{"formula": "GaN", "sg": "P6_3mc", "case": "calcium on the gallium sublattice at a threading screw dislocation with b = [0001], screw dislocation, b = [0001], line parallel to b, lowest-energy core configuration found, 1 defect per 10.4 Å of dislocation length", "xc": "r²SCAN", "remark": "this method missed its lab check in Si", "binding energy to the dislocation (positive if they attract, Fermi level 1.02 eV above the valence band) [eV]": 2.14, "binding energy to the dislocation (positive if they attract, Fermi level 2.25 eV above the valence band) [eV]": 1.74}
{"formula": "SiC", "sg": "P63mc", "case": "Si on C's site at the Si core of the basal 90° Shockley partial, 4H polytype, Burgers vector 1/3⟨1-100⟩, line along ⟨11-20⟩, glide plane (0001), core structure: glide set, with the double-period reconstruction, one defect per 12.3 Å of line", "xc": "dielectric-dependent r²SCAN hybrid on r²SCAN geometries", "remark": "the same calculation in r2SCAN missed its lab check in Si", "binding energy to the dislocation (positive if they attract, charge 0) [eV]": 2.42}
{"formula": "C", "sg": "Fd-3m", "case": "interstitial boron atom at a pure-edge Lomer dislocation, Burgers vector 1/2⟨110⟩, line along ⟨110⟩, glide plane (001), core structure: 5/7 ring, one defect per 10.1 Å of line", "xc": "r²SCAN", "remark": "this method missed its lab check in Si; the crystal between the cell's cores is strongly sheared", "binding energy to the dislocation (positive if they attract, charge -1) [eV]": 7.61, "binding energy to the dislocation (positive if they attract, charge 0) [eV]": 6.93}
{"formula": "Si", "sg": "Fd-3m", "case": "O on Si's site at the perfect screw dislocation, Burgers vector 1/2⟨110⟩, line along ⟨110⟩, core structure: glide set, reconstructed with a double period, one defect per 15.4 Å of line", "xc": "dielectric-dependent r²SCAN hybrid on r²SCAN geometries", "remark": "the same calculation in r2SCAN missed its lab check", "binding energy to the dislocation (positive if they attract, charge 0) [eV]": 2.48}
{"formula": "AlAs", "sg": "F-43m", "case": "Mn on Al's site at the Al core of the 90° Shockley partial, Burgers vector 1/6⟨112⟩, line along ⟨110⟩, glide plane (111), core structure: glide set, with the double-period reconstruction, one defect per 16.1 Å of line", "xc": "r²SCAN", "remark": "this method missed its lab check in Si; includes the potential of a charged line, which depends on the cell", "binding energy to the dislocation (positive if they attract, Fermi level 0.78 eV above the valence band) [eV]": 0.95, "binding energy to the dislocation (positive if they attract, Fermi level 1.29 eV above the valence band) [eV]": 0.07}
{"formula": "Ge", "sg": "Fd-3m", "case": "interstitial Pd at the perfect screw dislocation, Burgers vector 1/2⟨110⟩, line along ⟨110⟩, core structure: glide set, reconstructed with a double period, one defect per 16.1 Å of line", "xc": "r²SCAN", "remark": "this method missed its lab check in Si; the clean dislocation would itself be charged", "binding energy to the dislocation (positive if they attract, charge 0) [eV]": 1.19}
{"formula": "Ta", "sg": "Im-3m", "case": "substitutional Zn on the Ta site at the 1/2⟨111⟩ 71° mixed dislocation, b = 1/2⟨111⟩, line direction ⟨111⟩, slip plane (110), defect spacing of 8.5 Å along the line", "xc": "r²SCAN on PBEsol geometries", "remark": "this method missed its lab check", "binding energy to the dislocation (positive if they attract) [eV]": 0.72}
{"formula": "GaAs", "sg": "F-43m", "case": "Cu_i at the Ga core of the perfect 60° dislocation, Burgers vector 1/2⟨110⟩, line along ⟨110⟩, glide plane (111), core structure: glide set, with a 5/7 ring and a single period, one defect per 16.0 Å of line", "xc": "dielectric-dependent r²SCAN hybrid on r²SCAN geometries", "remark": "the same calculation in r2SCAN missed its lab check in Si; includes the potential of a charged line, which depends on the cell", "binding energy to the dislocation (positive if they attract, Fermi level at mid-gap, charge -1 at the core and +1 in the bulk) [eV]": 0.53}
{"formula": "W", "sg": "Im-3m", "case": "W-site Ru at an edge dislocation with b ∥ ⟨100⟩, b = ⟨100⟩, ξ ∥ ⟨011⟩, (011) glide plane, defect repeated periodically every 8.9 Å along the line", "xc": "RPBE on PBEsol geometries", "remark": "the same calculation in r2SCAN missed its lab check", "binding energy to the dislocation (positive if they attract) [eV]": 1.54}
{"formula": "InP", "sg": "F-43m", "case": "S_P at the P core of the Lomer edge dislocation, Burgers vector 1/2⟨110⟩, line along ⟨110⟩, glide plane (001), core structure: 5/7 ring, one defect per 16.7 Å of line", "xc": "r²SCAN", "remark": "this method missed its lab check in Si; includes the potential of a charged line, which depends on the cell; the crystal between the cell's cores is strongly sheared", "binding energy to the dislocation (positive if they attract, Fermi level 0.37 eV above the valence band) [eV]": 0.20, "binding energy to the dislocation (positive if they attract, Fermi level 0.61 eV above the valence band) [eV]": 0.20}
{"formula": "GaP", "sg": "F-43m", "case": "zinc interstitial at the Ga-core Lomer edge dislocation, Burgers vector 1/2⟨110⟩, line along ⟨110⟩, glide plane (001), core structure: 5/7 ring, one defect per 15.4 Å of line", "xc": "HSE06 on r²SCAN geometries", "remark": "the same calculation in r2SCAN missed its lab check in Si; may be much too strong, as the cell's other dislocations add to the shear; the crystal between the cell's cores is strongly sheared", "binding energy to the dislocation (positive if they attract, Fermi level 0.5 eV above the valence band) [eV]": 1.77, "binding energy to the dislocation (positive if they attract, Fermi level 1.59 eV above the valence band) [eV]": 2.17}
{"formula": "AlN", "sg": "P6_3mc", "case": "V_N at the perfect basal screw dislocation, Burgers vector 1/3⟨11-20⟩, line along ⟨11-20⟩, core structure: shuffle set, in the middle of a six-membered ring, one defect per 12.4 Å of line", "xc": "HSE06 on r²SCAN geometries", "remark": "the same calculation in r2SCAN missed its lab check in Si", "binding energy to the dislocation (positive if they attract, Fermi level 0.27 eV above the valence band) [eV]": 2.77, "binding energy to the dislocation (positive if they attract, Fermi level 5.28 eV above the valence band) [eV]": 3.22}